We ran r2SCAN+D3(BJ) on monoclinic tetrathiafulvalene (C6H4S4) (biaxially strained by +0.5% in the (001) plane) (remark: doubtful) and found that its mean electron effective mass is 1.35 electron masses.

When CuAlTe2 (Pm) is calculated with rev-vdW-DF2, the mean electron effective mass is 0.42 electron masses.

We ran TM on C10H4Cl2N4S4 (P21/c) and found that its mean electron effective mass is 1.45 electron masses.

We ran HSE06+D3(BJ) on CSe2 (Cmce) (at 3 GPa) and found that its mean electron effective mass is 0.68 electron masses.

We ran PBEsol+D3 on Cu2ZnGeS4 (Ama2) (remark: doubtful: the gap is so narrow that the bands may be inverted) and found that its mean electron effective mass is 0.09 electron masses.

We ran DFT-r2SCAN on Al4Te3Se3 (Cm) (remark: doubtful) and found that its mean electron effective mass is 0.43 electron masses.

We ran DFT (LDA) on RuO4 (C2/c) (biaxially strained by +1% in the (001) plane) and found that its mean electron effective mass is 2.32 electron masses.

We ran DFT-PBEsol on PbZn2SeTe2 (P3m1) and found that its mean electron effective mass is 0.40 electron masses.

When beta-KrF2 (P42/mnm) (at 3 GPa) is calculated with mTASK (remark: doubtful), the mean electron effective mass is 1.40 electron masses.

When SnTeSe4 (C2/m) is calculated with HSE06+D3(BJ), the mean electron effective mass is 0.24 electron masses.

We ran DFT-PBEsol on ZrGeO4 (R-3m) and found that its mean electron effective mass is 0.47 electron masses.

We ran TASK on InAlO3 (R3c) and found that its mean electron effective mass is 0.35 electron masses.

When Ba2GeTe3 (P-3m1) is calculated with DFT-r2SCAN, the mean electron effective mass is 0.27 electron masses.

We ran DFT-HSE06 on Ir2SbAsS2 (P21) (+6.75% shear strain between [100] and [010]) (remark: doubtful) and found that its mean electron effective mass is 0.46 electron masses.

When fcc Ar (Fm-3m) is calculated with rVV10, the mean electron effective mass is 0.53 electron masses. In the lab, Ar (Fm-3m) shows an electron mass of 0.45 m_e (solid, from Wannier series of methyl iodide impurity, impurity absorption spectra).

We ran DFT-r2SCAN on Ag2TlNbO4 (I-42m) (remark: doubtful: it relaxed to a cell whose proportions differ from the given one's by over 8%) and found that its mean electron effective mass is 0.66 electron masses.